Calculated properties

crystal, symmetry, system, theory, remark, enthalpy with the P63/mmc phase taken as zero [meV/atom]
cubic Pt₂In, No. 225, at 15 GPa, WC, doubtful: it includes the strain energy of another functional's geometry, 461.9